Relaxed structures from a DFT study of Si on C's site at the C core of the basal 90° Shockley partial in SiC (P63mc)

They can include metastable forms and reference structures, such as a clean host or a free molecule. Learned potentials proposed many of the starting structures, and made any amorphous part.

The defect in the dipole's cell (C447Si449), relaxed in r2SCAN:
896
Lattice="19.5527 -20.1928 -1.5565 17.7566 20.1928 1.5522 0 0 12.3107" pbc="T T T"
C 8.887 -5.511 -0.057
Si 8.923 -2.548 -0.118
C 17.577 -17.965 -0.017
Si 19.367 -17.341 -0.013
C 19.454 -15.448 -0.013
Si 15.939 -14.795 -0.013
Si 21.242 -14.822 -0.014
C 15.97 -12.905 -0.012
C 21.283 -12.92 -0.015
Si 14.206 -12.276 -0.012
Si 19.512 -12.287 -0.013
Si 24.851 -12.305 -0.021
C 14.205 -10.403 -0.012
C 19.521 -10.395 -0.012
C 24.865 -10.394 -0.015
Si 12.43 -9.793 -0.013
Si 17.743 -9.765 -0.011
Si 23.083 -9.753 -0.013
Si 28.433 -9.756 -0.016
C 12.412 -7.919 -0.017
C 17.722 -7.873 -0.009
C 23.076 -7.843 -0.01
C 28.442 -7.828 -0.009
Si 8.882 -7.362 -0.032
Si 14.172 -7.286 -0.009
Si 19.491 -7.241 -0.009
Si 24.858 -7.196 -0.009
Si 30.234 -7.203 -0.017
C 14.133 -5.41 -0.005
C 19.439 -5.351 -0.007
C 24.83 -5.285 -0.003
C 30.26 -5.287 -0.022
Si 10.658 -4.909 -0.016
Si 5.405 -4.821 -0.02
Si 15.878 -4.75 -0.004
Si 21.204 -4.706 -0.008
Si 32.08 -4.688 -0.013
Si 26.619 -4.617 0.031
C 10.674 -3.082 -0.006
C 5.487 -2.93 -0.018
C 15.785 -2.859 0.004
C 21.091 -2.811 -0.01
C 32.161 -2.783 -0.018
Si 14.002 -2.256 0.007
Si 3.785 -2.241 0.009
Si 19.273 -2.198 -0.004
Si 24.645 -2.116 0.012
Si 30.374 -2.107 -0.03
C 13.831 -0.364 0.043
C 19.067 -0.313 -0.001
C 36.005 -0.304 -0.008
C 26.565 -2.683 0.091
C 4.05 -0.348 0.066
Si 5.933 0.24 0.107
Si 12.048 0.243 0.084
Si 27.172 0.537 0.37
C 8.045 -3.089 1.422
Si 9.392 0.32 1.38
Si 25.082 0.534 1.404
C 20.227 -17.979 1.528
Si 22.036 -17.361 1.531
C 22.117 -15.464 1.525
C 16.806 -15.432 1.525
Si 18.583 -14.807 1.524
Si 23.917 -14.847 1.519
C 13.327 -12.884 1.528
C 18.623 -12.912 1.525
C 23.952 -12.935 1.52
Si 16.856 -12.281 1.526
Si 22.177 -12.293 1.524
C 11.55 -10.413 1.528
C 16.86 -10.398 1.527
C 22.19 -10.392 1.526
C 27.54 -10.402 1.522
Si 9.773 -9.813 1.526
Si 15.085 -9.778 1.528
Si 20.408 -9.761 1.528
Si 25.76 -9.75 1.524
C 9.765 -7.95 1.515
C 15.064 -7.895 1.528
C 20.392 -7.861 1.53
C 25.762 -7.829 1.529
Si 11.531 -7.334 1.531
Si 16.825 -7.257 1.53
Si 22.168 -7.224 1.529
Si 27.549 -7.185 1.534
C 6.243 -5.476 1.519
C 11.512 -5.476 1.539
C 16.776 -5.372 1.534
C 22.121 -5.33 1.531
C 27.557 -5.266 1.546
Si 8.017 -4.921 1.484
Si 13.243 -4.79 1.533
Si 18.53 -4.727 1.533
Si 23.894 -4.675 1.533
Si 29.384 -4.654 1.532
C 2.882 -2.874 1.539
C 13.172 -2.897 1.545
C 18.42 -2.834 1.536
C 23.779 -2.781 1.536
C 29.454 -2.758 1.532
Si 6.365 -2.369 1.534
Si 11.397 -2.315 1.534
Si 16.62 -2.217 1.544
Si 21.943 -2.175 1.533
Si 33.114 -2.173 1.525
C 1.339 -0.318 1.546
C 21.7 -0.293 1.531
C 33.356 -0.28 1.498
Si 19.902 0.328 1.542
Si 35.156 0.337 1.521
Si 29.925 0.395 1.523
C 3.351 2.194 1.547
C 8.962 2.176 1.478
C 19.73 2.22 1.543
Si 5.181 2.798 1.542
Si 10.764 2.786 1.53
Si 16.161 2.824 1.547
Si 21.473 2.864 1.54
Si 31.857 2.894 1.542
C 5.248 4.7 1.533
C 10.696 4.68 1.533
C 16.072 4.714 1.543
C 21.399 4.748 1.546
C 31.921 4.78 1.542
Si 7.054 5.32 1.512
Si 12.476 5.327 1.541
Si 17.842 5.356 1.543
Si 28.427 5.457 1.548
C 7.076 7.239 1.527
C 12.447 7.235 1.541
C 17.8 7.251 1.543
C 23.119 7.28 1.548
C 28.427 7.321 1.543
Si 10.656 7.86 1.538
Si 16.015 7.871 1.543
Si 21.342 7.884 1.545
Si 26.652 7.912 1.549
C 10.658 9.777 1.541
C 16.007 9.765 1.544
C 21.327 9.76 1.543
C 26.644 9.772 1.54
Si 14.23 10.404 1.544
Si 19.557 10.394 1.543
Si 24.867 10.377 1.541
C 24.864 12.243 1.536
C 14.25 12.31 1.546
C 19.569 12.284 1.544
Si 16.039 12.929 1.546
Si 21.344 12.894 1.542
C 16.093 14.823 1.548
C 21.384 14.777 1.543
Si 17.888 15.448 1.548
Si 27.662 -2.092 1.607
C 11.179 -0.416 1.604
C 16.416 -0.331 1.565
Si 3.147 0.301 1.562
Si 14.602 0.287 1.593
C 14.391 2.18 1.554
C 30.083 2.288 1.557
C 24.913 2.386 1.552
Si 26.664 2.99 1.602
C 26.667 4.846 1.574
Si 23.149 5.402 1.552
C 17.999 17.345 1.553
Si 16.251 17.994 1.55
C 28.156 -0.239 1.737
C 6.745 -0.531 1.761
C 8.261 -0.534 2.528
Si 8.805 -2.365 2.925
C 8.88 -5.5 3.037
Si 24.686 -2.119 3.044
C 24.416 -0.237 3.001
C 30.818 -0.249 3.013
Si 22.561 0.36 3.049
Si 32.56 0.361 3.05
Si 7.934 2.759 3
C 7.947 4.67 3.039
C 17.571 -17.964 3.062
Si 19.362 -17.34 3.065
C 19.45 -15.447 3.064
Si 15.949 -14.782 3.065
Si 21.238 -14.82 3.062
C 15.977 -12.898 3.066
C 21.281 -12.918 3.062
Si 14.209 -12.278 3.068
Si 19.51 -12.287 3.065
Si 24.852 -12.304 3.057
C 14.208 -10.406 3.068
C 19.52 -10.395 3.066
C 24.865 -10.394 3.063
Si 12.433 -9.798 3.067
Si 17.742 -9.767 3.067
Si 23.083 -9.753 3.065
Si 28.433 -9.754 3.064
C 12.42 -7.931 3.065
C 17.721 -7.874 3.069
C 23.076 -7.843 3.068
C 28.442 -7.826 3.073
Si 8.884 -7.355 3.054
Si 14.174 -7.285 3.066
Si 19.49 -7.242 3.069
Si 24.859 -7.197 3.068
Si 30.234 -7.203 3.075
C 14.135 -5.408 3.067
C 19.437 -5.352 3.072
C 24.833 -5.288 3.069
C 30.262 -5.287 3.083
Si 5.402 -4.826 3.067
Si 10.616 -4.84 3.055
Si 15.877 -4.747 3.072
Si 21.202 -4.708 3.071
Si 32.086 -4.696 3.073
Si 26.622 -4.619 3.075
C 5.484 -2.947 3.076
C 10.572 -2.944 3.062
C 15.777 -2.854 3.08
C 21.085 -2.816 3.071
C 32.18 -2.802 3.077
C 26.573 -2.687 3.078
Si 3.776 -2.25 3.079
Si 13.987 -2.248 3.088
Si 19.27 -2.199 3.076
Si 30.411 -2.111 3.069
C 3.964 -0.35 3.105
C 13.724 -0.364 3.145
C 19.059 -0.315 3.075
C 35.994 -0.302 3.071
Si 5.759 0.24 3.141
Si 0.495 0.321 3.087
Si 17.263 0.312 3.09
C 6.066 2.137 3.067
C 11.672 2.124 3.094
C 17.078 2.205 3.084
C 22.358 2.246 3.081
C 32.709 2.255 3.075
C 27.528 2.377 3.148
Si 13.463 2.787 3.094
Si 18.831 2.844 3.08
Si 24.074 2.929 3.101
Si 34.483 2.871 3.074
Si 29.278 2.999 3.092
C 13.381 4.686 3.082
C 18.745 4.73 3.081
C 24.033 4.799 3.101
C 29.301 4.85 3.083
Si 9.759 5.292 3.069
Si 15.162 5.338 3.083
Si 20.504 5.373 3.083
Si 25.784 5.443 3.108
Si 31.071 5.436 3.081
C 9.758 7.218 3.076
C 15.124 7.241 3.082
C 20.464 7.26 3.083
C 25.771 7.309 3.092
Si 7.977 7.871 3.07
Si 13.335 7.865 3.083
Si 18.685 7.877 3.082
Si 23.994 7.9 3.087
Si 29.311 7.916 3.083
C 13.332 9.77 3.083
C 18.672 9.764 3.082
C 23.982 9.765 3.081
Si 11.554 10.423 3.081
Si 16.898 10.399 3.083
Si 22.208 10.384 3.081
C 11.568 12.346 3.084
C 16.917 12.297 3.084
C 22.211 12.261 3.08
Si 18.697 12.916 3.084
Si 23.983 12.853 3.075
Si 13.366 12.952 3.083
C 18.749 14.806 3.085
C 13.41 14.852 3.084
Si 20.534 15.424 3.084
Si 15.219 15.467 3.086
C 15.324 17.365 3.086
Si 18.906 17.978 3.092
Si 11.85 0.22 3.195
Si 27.876 0.564 3.443
Si 8.312 0.215 4.322
C 8.051 -3.009 4.511
Si 29.969 0.541 4.472
C 8.787 2.087 4.515
C 20.224 -17.978 4.602
Si 22.029 -17.357 4.604
C 22.114 -15.461 4.6
C 16.804 -15.434 4.604
Si 18.583 -14.809 4.605
Si 23.913 -14.843 4.593
C 13.324 -12.891 4.607
C 18.623 -12.913 4.605
C 23.95 -12.933 4.595
Si 16.857 -12.281 4.606
Si 22.176 -12.292 4.601
C 11.551 -10.414 4.606
C 16.86 -10.398 4.607
C 22.19 -10.392 4.604
C 27.539 -10.402 4.599
Si 9.774 -9.814 4.603
Si 15.085 -9.775 4.606
Si 20.409 -9.76 4.605
Si 25.76 -9.749 4.602
C 9.768 -7.953 4.591
C 15.064 -7.891 4.606
C 20.394 -7.859 4.607
C 25.761 -7.826 4.607
Si 11.529 -7.326 4.594
Si 16.825 -7.256 4.608
Si 22.17 -7.221 4.607
Si 27.544 -7.175 4.613
C 6.254 -5.469 4.598
C 11.508 -5.46 4.588
C 16.774 -5.371 4.611
C 22.128 -5.325 4.608
C 27.535 -5.242 4.625
Si 8.018 -4.873 4.565
Si 13.249 -4.799 4.606
Si 18.529 -4.727 4.611
Si 23.905 -4.668 4.607
Si 29.338 -4.603 4.608
C 2.878 -2.869 4.616
C 13.184 -2.917 4.615
C 18.417 -2.834 4.614
C 23.814 -2.766 4.599
C 29.337 -2.629 4.604
Si 11.415 -2.366 4.63
Si 6.365 -2.305 4.611
Si 16.618 -2.217 4.619
Si 21.956 -2.173 4.603
Si 33.124 -2.174 4.607
C 1.345 -0.318 4.633
C 16.42 -0.33 4.627
C 21.703 -0.293 4.58
C 33.356 -0.282 4.604
Si 14.612 0.288 4.644
Si 19.905 0.328 4.602
Si 35.153 0.338 4.613
Si 25.122 0.386 4.6
C 3.36 2.191 4.629
C 14.407 2.182 4.625
C 19.727 2.22 4.617
C 24.96 2.284 4.633
C 30.141 2.39 4.621
Si 10.685 2.687 4.604
Si 5.194 2.788 4.623
Si 16.17 2.826 4.622
Si 21.468 2.865 4.618
Si 31.891 2.937 4.616
C 10.654 4.624 4.612
C 5.251 4.695 4.613
C 16.077 4.715 4.621
C 21.397 4.75 4.622
C 26.664 4.832 4.65
C 31.941 4.808 4.618
Si 7.057 5.312 4.593
Si 12.454 5.299 4.617
Si 17.845 5.357 4.621
Si 23.143 5.415 4.628
Si 28.427 5.446 4.631
C 7.077 7.236 4.606
C 12.436 7.219 4.618
C 17.801 7.251 4.621
C 23.116 7.288 4.625
C 28.427 7.314 4.624
Si 10.653 7.861 4.615
Si 16.016 7.871 4.62
Si 21.34 7.887 4.623
Si 26.652 7.911 4.628
C 10.658 9.778 4.619
C 16.007 9.766 4.621
C 21.326 9.763 4.621
C 26.644 9.77 4.619
Si 14.23 10.406 4.621
Si 19.556 10.394 4.621
Si 24.868 10.378 4.619
C 24.865 12.246 4.614
C 14.25 12.313 4.622
C 19.568 12.284 4.622
Si 16.038 12.93 4.622
Si 21.343 12.893 4.62
C 16.092 14.824 4.624
C 21.382 14.774 4.621
Si 17.887 15.45 4.624
C 17.997 17.348 4.628
Si 16.247 17.995 4.626
Si 27.381 -2.064 4.673
C 6.568 -0.405 4.692
Si 3.161 0.298 4.656
Si 26.671 2.972 4.676
C 11.031 -0.534 4.833
C 26.897 -0.233 4.799
C 9.489 -0.549 5.511
Si 8.97 -2.385 5.982
C 17.576 -17.965 6.139
Si 19.367 -17.342 6.143
C 19.453 -15.449 6.143
Si 15.939 -14.795 6.143
Si 21.241 -14.822 6.142
C 15.97 -12.905 6.143
C 21.283 -12.92 6.141
Si 14.206 -12.276 6.144
Si 19.511 -12.287 6.142
Si 24.849 -12.302 6.134
C 14.205 -10.403 6.144
C 19.521 -10.395 6.144
C 24.864 -10.392 6.14
Si 12.43 -9.792 6.144
Si 17.743 -9.765 6.144
Si 23.082 -9.752 6.143
Si 28.433 -9.755 6.139
C 12.413 -7.917 6.14
C 17.722 -7.873 6.145
C 23.076 -7.842 6.146
C 28.442 -7.827 6.146
Si 8.883 -7.357 6.125
Si 14.172 -7.283 6.145
Si 19.491 -7.241 6.146
Si 24.858 -7.196 6.147
Si 30.234 -7.203 6.138
C 8.888 -5.506 6.099
C 14.131 -5.405 6.149
C 19.44 -5.351 6.148
C 30.26 -5.287 6.134
Si 10.643 -4.887 6.141
Si 5.4 -4.821 6.132
Si 21.204 -4.706 6.146
Si 32.08 -4.688 6.143
C 5.471 -2.939 6.128
C 21.092 -2.811 6.144
C 32.161 -2.783 6.137
Si 19.275 -2.198 6.149
Si 30.374 -2.107 6.126
C 24.239 -0.262 6.104
C 36.001 -0.304 6.145
C 30.64 -0.216 6.078
Si 22.496 0.35 6.13
Si 32.494 0.371 6.123
C 11.694 2.123 6.143
Si 7.945 2.733 6.094
C 7.952 4.657 6.126
Si 9.758 5.289 6.146
Si 7.977 7.874 6.146
C 24.83 -5.285 6.152
Si 15.877 -4.749 6.15
Si 26.619 -4.617 6.186
C 10.651 -3.055 6.152
C 15.778 -2.857 6.157
C 26.565 -2.683 6.246
Si 13.992 -2.254 6.16
Si 3.774 -2.243 6.159
Si 24.645 -2.116 6.168
C 13.795 -0.365 6.183
C 4.021 -0.347 6.213
C 19.072 -0.312 6.151
Si 11.998 0.228 6.225
Si 0.485 0.323 6.159
Si 17.262 0.312 6.163
C 6.087 2.144 6.177
C 17.078 2.205 6.162
C 22.35 2.245 6.152
C 32.697 2.256 6.154
C 27.516 2.353 6.227
Si 13.473 2.796 6.154
Si 18.833 2.842 6.159
Si 24.068 2.933 6.155
Si 29.269 2.946 6.175
Si 34.479 2.868 6.156
C 13.385 4.69 6.156
C 18.745 4.729 6.16
C 24.03 4.801 6.16
C 29.294 4.819 6.169
Si 15.164 5.34 6.157
Si 20.504 5.372 6.161
Si 25.784 5.441 6.181
Si 31.064 5.424 6.159
C 9.757 7.217 6.152
C 15.125 7.241 6.158
C 20.464 7.26 6.162
C 25.77 7.307 6.168
Si 13.336 7.862 6.156
Si 18.685 7.877 6.161
Si 23.994 7.9 6.164
Si 29.311 7.917 6.161
C 13.334 9.767 6.158
C 18.671 9.764 6.16
C 23.983 9.766 6.159
Si 11.556 10.418 6.158
Si 16.898 10.399 6.16
Si 22.21 10.386 6.159
C 11.574 12.335 6.162
C 16.916 12.297 6.161
C 22.215 12.265 6.158
Si 13.368 12.95 6.163
Si 18.696 12.916 6.161
Si 23.99 12.859 6.154
C 13.415 14.849 6.166
C 18.747 14.807 6.162
Si 20.532 15.426 6.161
Si 15.222 15.466 6.164
C 15.33 17.364 6.166
Si 18.903 17.979 6.17
Si 5.884 0.244 6.261
Si 27.172 0.537 6.526
Si 9.407 0.22 7.33
C 8.06 -3.025 7.527
Si 8.025 -4.877 7.618
Si 25.082 0.534 7.56
C 8.973 2.117 7.566
C 20.227 -17.981 7.685
Si 22.035 -17.362 7.688
C 22.118 -15.465 7.682
C 16.806 -15.432 7.681
Si 18.583 -14.808 7.68
Si 23.917 -14.848 7.675
C 13.327 -12.883 7.683
C 18.623 -12.912 7.681
C 23.953 -12.935 7.675
Si 16.857 -12.281 7.681
Si 22.177 -12.293 7.679
C 11.55 -10.413 7.683
C 16.861 -10.398 7.682
C 22.19 -10.393 7.681
C 27.539 -10.403 7.677
Si 9.774 -9.812 7.68
Si 15.085 -9.777 7.683
Si 20.408 -9.761 7.683
Si 25.76 -9.75 7.68
C 9.766 -7.948 7.668
C 15.066 -7.895 7.681
C 20.392 -7.861 7.685
C 25.762 -7.829 7.684
Si 11.53 -7.325 7.685
Si 16.826 -7.257 7.684
Si 22.168 -7.224 7.685
Si 27.549 -7.185 7.69
C 6.252 -5.46 7.671
C 11.508 -5.461 7.69
C 16.777 -5.372 7.687
C 22.121 -5.33 7.687
C 27.557 -5.266 7.702
Si 13.243 -4.787 7.688
Si 18.531 -4.727 7.687
Si 23.894 -4.675 7.689
Si 29.384 -4.654 7.687
C 2.874 -2.876 7.691
C 13.169 -2.895 7.7
C 18.422 -2.834 7.688
C 23.779 -2.781 7.691
C 29.454 -2.758 7.688
Si 6.348 -2.371 7.666
Si 11.394 -2.308 7.688
Si 16.622 -2.217 7.694
Si 21.944 -2.175 7.688
Si 33.114 -2.173 7.681
C 1.322 -0.318 7.698
C 16.42 -0.331 7.705
C 21.7 -0.293 7.686
C 33.356 -0.281 7.654
Si 3.12 0.303 7.707
Si 14.61 0.287 7.725
Si 19.903 0.328 7.696
Si 35.156 0.336 7.677
Si 29.926 0.395 7.679
C 3.343 2.195 7.699
C 14.394 2.181 7.703
C 19.73 2.22 7.698
C 30.083 2.288 7.713
C 24.913 2.385 7.707
Si 5.171 2.803 7.688
Si 10.761 2.765 7.671
Si 16.163 2.824 7.7
Si 21.473 2.864 7.696
Si 31.858 2.894 7.698
C 5.243 4.705 7.686
C 10.691 4.668 7.687
C 16.073 4.715 7.698
C 21.399 4.748 7.701
C 26.666 4.845 7.729
C 31.921 4.779 7.698
Si 7.048 5.329 7.656
Si 12.473 5.321 7.695
Si 17.842 5.356 7.698
Si 23.149 5.402 7.707
Si 28.427 5.456 7.704
C 7.073 7.245 7.678
C 12.445 7.231 7.696
C 17.8 7.251 7.699
C 23.119 7.28 7.703
C 28.427 7.32 7.699
Si 10.655 7.86 7.692
Si 16.015 7.871 7.698
Si 21.343 7.885 7.7
Si 26.651 7.912 7.705
C 10.658 9.777 7.696
C 16.007 9.765 7.699
C 21.328 9.763 7.698
C 26.643 9.772 7.696
Si 14.229 10.404 7.699
Si 19.557 10.394 7.699
Si 24.867 10.379 7.697
C 24.865 12.247 7.692
C 14.25 12.31 7.701
C 19.569 12.284 7.699
Si 16.038 12.929 7.701
Si 21.344 12.894 7.697
C 16.091 14.823 7.703
C 21.382 14.774 7.697
Si 17.886 15.448 7.702
C 17.996 17.344 7.706
Si 16.249 17.994 7.704
Si 27.662 -2.092 7.762
C 11.157 -0.416 7.752
Si 26.664 2.99 7.757
C 6.671 -0.527 7.854
C 28.156 -0.239 7.893
C 8.173 -0.506 8.505
Si 8.783 -2.333 9.075
Si 7.933 2.773 9.111
C 17.572 -17.964 9.219
Si 19.364 -17.341 9.222
C 19.451 -15.448 9.22
Si 15.949 -14.782 9.221
Si 21.24 -14.822 9.219
C 15.977 -12.897 9.222
C 21.282 -12.919 9.218
Si 14.209 -12.278 9.223
Si 19.51 -12.287 9.22
Si 24.853 -12.307 9.213
C 14.208 -10.406 9.222
C 19.52 -10.395 9.222
C 24.866 -10.395 9.218
Si 12.433 -9.798 9.22
Si 17.742 -9.767 9.222
Si 23.084 -9.754 9.22
Si 28.433 -9.755 9.219
C 12.42 -7.93 9.215
C 17.721 -7.875 9.224
C 23.077 -7.844 9.223
C 28.442 -7.827 9.229
Si 8.883 -7.348 9.201
Si 14.176 -7.287 9.218
Si 19.49 -7.242 9.224
Si 24.859 -7.197 9.223
Si 30.234 -7.203 9.23
C 8.878 -5.49 9.175
C 14.139 -5.411 9.218
C 19.437 -5.353 9.226
C 24.833 -5.288 9.224
C 30.262 -5.287 9.239
Si 5.4 -4.825 9.219
Si 10.612 -4.828 9.21
Si 15.88 -4.749 9.226
Si 21.202 -4.708 9.226
Si 32.086 -4.696 9.229
Si 26.622 -4.619 9.231
C 5.479 -2.946 9.221
C 10.564 -2.923 9.219
C 15.785 -2.856 9.231
C 21.085 -2.816 9.226
C 32.181 -2.802 9.233
C 26.573 -2.687 9.234
Si 3.767 -2.255 9.228
Si 13.999 -2.249 9.236
Si 19.27 -2.2 9.229
Si 24.686 -2.119 9.2
Si 30.411 -2.111 9.224
C 3.923 -0.355 9.247
C 19.058 -0.316 9.228
C 35.993 -0.302 9.228
C 24.415 -0.237 9.157
C 30.818 -0.249 9.169
Si 0.494 0.32 9.246
Si 17.261 0.311 9.239
Si 22.56 0.359 9.205
Si 32.561 0.361 9.206
C 6.058 2.133 9.209
C 11.68 2.123 9.236
C 17.076 2.204 9.238
C 22.358 2.246 9.237
C 32.709 2.255 9.23
Si 13.466 2.79 9.244
Si 18.831 2.843 9.235
Si 34.484 2.871 9.23
Si 29.278 2.998 9.248
C 7.946 4.678 9.17
C 13.383 4.687 9.236
C 18.745 4.73 9.236
C 29.301 4.85 9.238
Si 9.76 5.291 9.218
Si 15.163 5.338 9.238
Si 20.503 5.372 9.238
Si 31.071 5.436 9.236
C 9.759 7.217 9.23
C 15.124 7.241 9.237
C 20.464 7.261 9.238
C 25.77 7.309 9.247
Si 7.977 7.87 9.224
Si 13.335 7.864 9.237
Si 18.684 7.877 9.237
Si 23.994 7.901 9.242
Si 29.311 7.917 9.238
C 13.332 9.77 9.238
C 18.671 9.764 9.237
C 23.983 9.767 9.236
Si 11.554 10.423 9.236
Si 16.898 10.399 9.238
Si 22.21 10.387 9.237
C 11.568 12.346 9.24
C 16.916 12.296 9.239
C 22.215 12.267 9.236
Si 18.696 12.916 9.238
Si 23.989 12.864 9.23
Si 13.365 12.952 9.239
C 18.747 14.805 9.24
C 13.409 14.852 9.239
Si 20.531 15.422 9.237
Si 15.219 15.467 9.241
C 15.324 17.365 9.242
Si 18.899 17.977 9.245
C 13.765 -0.362 9.266
Si 5.695 0.233 9.258
Si 11.922 0.224 9.306
C 27.528 2.377 9.304
Si 24.074 2.928 9.257
C 24.033 4.799 9.257
Si 25.784 5.443 9.263
Si 27.876 0.564 9.598
Si 8.167 0.323 10.21
C 8.028 -3.045 10.648
Si 29.969 0.541 10.627
C 8.77 2.153 10.636
Si 23.918 -14.847 10.75
C 9.766 -7.95 10.741
Si 11.53 -7.328 10.744
C 11.512 -5.465 10.734
Si 8.006 -4.894 10.703
C 21.7 -0.293 10.736
Si 10.689 2.691 10.746
Si 7.062 5.306 10.744
C 20.228 -17.978 10.759
Si 22.035 -17.359 10.762
C 22.118 -15.463 10.756
C 16.804 -15.434 10.759
Si 18.583 -14.809 10.76
C 13.323 -12.89 10.762
C 18.623 -12.913 10.76
C 23.953 -12.936 10.751
Si 16.857 -12.281 10.761
Si 22.178 -12.294 10.756
C 11.551 -10.413 10.76
C 16.86 -10.398 10.762
C 22.191 -10.393 10.759
C 27.539 -10.404 10.755
Si 9.774 -9.813 10.756
Si 15.085 -9.776 10.761
Si 20.409 -9.76 10.76
Si 25.76 -9.75 10.758
C 15.063 -7.892 10.761
C 20.394 -7.86 10.762
C 25.761 -7.827 10.763
Si 16.825 -7.257 10.763
Si 22.17 -7.222 10.762
Si 27.544 -7.176 10.768
C 6.244 -5.478 10.752
C 16.775 -5.372 10.766
C 22.127 -5.325 10.764
C 27.534 -5.242 10.78
Si 13.258 -4.806 10.759
Si 18.53 -4.727 10.766
Si 23.905 -4.668 10.762
Si 29.338 -4.603 10.764
C 2.884 -2.869 10.775
C 13.208 -2.933 10.766
C 18.419 -2.835 10.769
C 23.813 -2.766 10.754
C 29.337 -2.629 10.76
Si 11.449 -2.376 10.778
Si 6.362 -2.307 10.754
Si 16.621 -2.219 10.773
Si 21.954 -2.173 10.758
Si 33.125 -2.174 10.763
Si 27.381 -2.064 10.829
C 6.525 -0.402 10.793
C 1.348 -0.318 10.794
C 16.425 -0.332 10.78
C 33.357 -0.282 10.761
Si 3.166 0.295 10.819
Si 14.621 0.287 10.795
Si 19.9 0.327 10.758
Si 35.154 0.337 10.771
Si 25.122 0.386 10.756
C 3.365 2.187 10.786
C 14.404 2.182 10.78
C 19.725 2.219 10.773
C 24.96 2.284 10.788
C 30.141 2.39 10.776
Si 5.201 2.781 10.779
Si 16.168 2.825 10.777
Si 21.466 2.864 10.773
Si 31.891 2.937 10.772
Si 26.67 2.972 10.831
C 10.657 4.627 10.764
C 5.256 4.689 10.768
C 16.077 4.715 10.776
C 21.396 4.749 10.777
C 26.664 4.832 10.805
C 31.941 4.809 10.773
Si 12.456 5.301 10.772
Si 17.844 5.356 10.776
Si 23.143 5.415 10.783
Si 28.427 5.446 10.787
C 7.079 7.231 10.76
C 12.437 7.22 10.773
C 17.801 7.251 10.776
C 23.115 7.288 10.78
C 28.427 7.314 10.779
Si 10.654 7.861 10.77
Si 16.016 7.872 10.775
Si 21.34 7.888 10.777
Si 26.652 7.911 10.783
C 10.658 9.778 10.774
C 16.007 9.766 10.776
C 21.326 9.764 10.775
C 26.644 9.771 10.773
Si 14.23 10.406 10.776
Si 19.556 10.394 10.776
Si 24.868 10.38 10.773
C 24.866 12.25 10.768
C 14.25 12.313 10.777
C 19.567 12.284 10.777
Si 16.038 12.93 10.778
Si 21.342 12.893 10.775
C 16.092 14.825 10.779
C 21.381 14.774 10.775
Si 17.887 15.449 10.78
C 17.997 17.348 10.786
Si 16.247 17.994 10.783
C 11.28 -0.525 10.904
C 26.896 -0.233 10.954
Si 9.556 -0.481 11.607
C 30.64 -0.216 12.234
C 24.238 -0.262 12.259
Si 0.492 0.322 12.32
Si 17.256 0.31 12.324
Si 22.495 0.35 12.285
Si 32.493 0.372 12.278
C 6.101 2.139 12.337
C 11.692 2.13 12.304
C 17.074 2.203 12.319
C 22.349 2.245 12.308
C 32.697 2.257 12.309
Si 7.95 2.738 12.257
Si 13.473 2.801 12.311
Si 18.83 2.84 12.315
Si 24.068 2.933 12.31
Si 29.269 2.947 12.33
Si 34.479 2.868 12.311
C 7.957 4.659 12.285
C 13.387 4.694 12.312
C 18.744 4.728 12.315
C 24.03 4.801 12.315
C 29.294 4.819 12.324
Si 9.761 5.291 12.3
Si 15.165 5.341 12.312
Si 20.504 5.371 12.316
Si 25.784 5.441 12.337
Si 31.064 5.425 12.314
C 9.76 7.218 12.307
C 15.126 7.242 12.313
C 20.464 7.26 12.316
C 25.77 7.307 12.323
Si 7.978 7.87 12.302
Si 13.337 7.864 12.311
Si 18.684 7.877 12.316
Si 23.994 7.9 12.319
Si 29.311 7.918 12.315
C 13.334 9.768 12.313
C 18.671 9.764 12.315
C 23.982 9.766 12.313
Si 11.556 10.418 12.314
Si 16.898 10.399 12.315
Si 22.209 10.384 12.314
C 11.574 12.335 12.318
C 16.916 12.297 12.317
C 22.211 12.262 12.313
Si 13.368 12.95 12.319
Si 18.697 12.917 12.316
Si 23.985 12.854 12.309
C 13.416 14.849 12.322
C 18.749 14.807 12.318
Si 20.534 15.426 12.318
Si 15.222 15.466 12.32
C 15.331 17.364 12.323
Si 18.906 17.978 12.328
C 27.516 2.354 12.382
